r²SCAN run on ErNb3C4 (P2/c) finished: superconducting gap variation over the Fermi surface (r2SCAN) = 17 %, ξ_clean (r²SCAN) = 22 nm, London magnetic penetration depth of the defect-free crystal from r2SCAN = 63 nm, λep⟨(ħω)²⟩ with the r²SCAN functional = 1324 meV², Allen-Dynes logarithmic average frequency ωln calculated with the r2SCAN functional = 22.4 meV, defect-free depairing current density jdp = 114 MA/cm²
r²SCAN run on Y₂B₃C₂ (Cmmm, #65) finished: superconducting gap variation over the Fermi surface (r2SCAN) = 45 %, ξ_clean (r²SCAN) = 147 nm, London magnetic penetration depth of the defect-free crystal from r2SCAN = 51 nm, λep⟨(ħω)²⟩ with the r²SCAN functional = 1549 meV², Allen-Dynes logarithmic average frequency ωln calculated with the r2SCAN functional = 38.2 meV